Computed values

| crystal | space group | case | functional | remark | result |
|---|---|---|---|---|---|
| NbRu₃O₈ | Cmmm | biaxial ε_∥ = +1%, (100) plane | PBE | - | DOS within ~0.4 eV of E_F 0.553 states/eV per atom; strain energy 3.411 meV atom⁻¹; direction-averaged in-plane stress σ_ip (positive for tension) 4.850 GPa |
| Ag3CdNiSe4 | P-43m | spins alternating (110) planes | PBEsol | - | DOS within ~0.4 eV of E_F 0.755 states/eV per atom; highest spin magnetic moment among all atomic sites 0.505 Bohr magnetons |
| Zr₂CN | P3̄m1 | - | r²SCAN | - | DOS within ~0.4 eV of E_F 0.220 states/eV per atom; energy per atom referenced to the P3m1 atomic arrangement 19.19 meV atom⁻¹ |
| HfZrNbN3 | P3m1 | - | PBE | - | DOS within ~0.4 eV of E_F 0.383 states/eV per atom; Hill-averaged shear modulus G_H 153.3 GPa; isotropic Young's modulus in the Voigt–Reuss–Hill (VRH) scheme 386.6 GPa; C11 462.1 GPa; C12 150.1 GPa; C13 194.3 GPa |
| Ta₅Pt₃Si₈ | Pm | (001) biaxial strain, ε_∥ = +2.25%, ε_⊥ = 0 | WC | - | DOS within ~0.4 eV of E_F 0.443 states/eV per atom |
| HfMoTi₂O₈ | Cmmm | - | LAK | - | DOS within ~0.4 eV of E_F 0.135 states/eV per atom; spin polarisation near the Fermi level 96.79 %; highest spin magnetic moment among all atomic sites 1.567 Bohr magnetons |
| Ni | - | spin-polarized, FM | r²SCAN | doubtful: the average over energy may be far from the value at the Fermi level itself, and can even change the other way | DOS within ~0.4 eV of E_F 1.281 states/eV per atom; spin polarisation near the Fermi level -78.05 % |
| MoW₂Se₉ | Cmmm | - | r²SCAN | - | DOS within ~0.4 eV of E_F 0.730 states/eV per atom |